Crystal	Symmetry	System	Theory	Remark	Formation enthalpy [eV]
2H-chromium diselenide	-	neutral vacant chromium site (Va(Cr)), +1% biaxial (0001) strain, 24-atom supercell, Se-rich conditions	DFT (LDA)	doubtful: it includes the strain energy of another functional's geometry	2.30
Hg8S3Se3Te2	P3m1	neutral selenium on the sulfur site (Se(S)) (site 1 of 3), 48-atom host supercell, chemical potentials taken from the elemental phases	PET-MAD-S 1.6 (machine-learned potential)	-	-0.14